Simulation summary

## m-hafnium(IV) oxide, Bi_Hf center, total magnetic moment 1 μB for q = 0 and 0 μB for q = -1
DD-r²SCAN results
remark: one charge is never the lowest (negative U); such values missed their lab check
full width at half maximum of the emission band at 0 K for electron capture at charge 0: 0.60 eV

## elemental silicon-I, nearest-neighbor B_Si–Niᵢ pair, total magnetic moment 1 μB for q = 0 and 0 μB for q = -1
HISS results
remark: such values missed their lab check
full width at half maximum of the emission band at 0 K for electron capture at charge 0: 0.10 eV
emission FWHM at 0 K for hole capture in charge state -1: 0.16 eV

## β-trisilicon tetranitride, Nᵢ center, total magnetic moment 0 μB for q = +1 and 1 μB for q = 0
HISS results
remark: such values missed their lab check
full width at half maximum of the emission band at 0 K for electron capture at charge +1: 0.80 eV

## 4H-SiC [P63mc], interstitial Rh, net spin 0 μB at charge +3 and 1 μB at charge +2
DFT-HSE06 results
remark: such values missed their lab check
full width at half maximum of the emission band at 0 K for electron capture at charge +3: 0.35 eV